Computed values

* single Rh-for-Si substitution in the surface plane of TiSi(210) with mixed Si/Ti termination, b < c < a setting: r²SCAN+rVV10 on rescaled rev-vdW-DF2 geometries (remark: the same calculation in rev-vdW-DF2 missed its lab check on pure metals) E_f(Rh_Si) with respect to solid Rh and Si 1.25 eV, energy change on moving the impurity to this site from an equivalent site 5.0 Å below the surface 0.27 eV